Calculated properties

TiSiC2 in P-4m2
functional: LDA
remark: doubtful: it includes the strain energy of another functional's geometry
energy of mixing from SiC and TiC in the F-43m structure: 179.7 meV/atom